Simulation summary

Q: What does DFT (r2SCAN) give for spinel cadmium dichromium tetraoxide?
A: The net magnetic moment μ is 0.86 μ_B/atom.